Computed values

With GGA-PBEsol, we obtain for Ti4TaV3Mn2 (space group Amm2) (+1% uniaxial strain along [100]) (remark: without LO-TO splitting) a highest zone-center phonon of 310 cm-1.
Calculations on K3NaN4Br2 (space group Cm) with HSE yield a formation energy of -0.7 eV/atom.